Calculated properties

## bare Co(0001) substrate, ordered monolayer of the sulfonic acid C12H26O3S (R-SO3H → RSO3* + ½ H2, R = dodecyl), 3.81 molecules per nm², 1 per cell
BEEF-vdW on rev-vdW-DF2 geometries results
remark: not checked against measurements; uncertain by about 0.2 μB
change in the ferromagnetic slab's spin moment on coating: 0.1 μB per molecule